{"compound": "Pt₅S₂Se₈", "space_group": "P1", "system": "neutral missing sulfur atom (site 1 of 2), calculated in a cell of 30 atoms", "method": "GFN1-xTB (tight binding)", "density of states N(E) averaged over approximately EF ± 0.4 eV [states/eV per atom]": 0.378}
{"compound": "Pb6SeSTe4", "space_group": "Cmmm", "method": "PBE0@PBE", "calculated energy gap [eV]": 1.21}
{"compound": "Cd₂TiSnO₆", "space_group": "R3", "system": "substitutional indium on the cadmium site (site 1 of 2), site fraction 1/8", "method": "SCAN", "remark": "doubtful: it includes the strain energy of another functional's geometry", "substitution energy E_sub [eV]": 0.24}
{"compound": "AlB2-type YB₂", "space_group": "P6/mmm", "method": "PBEsol", "density of states N(E) averaged over approximately EF ± 0.4 eV [states/eV per atom]": 0.343}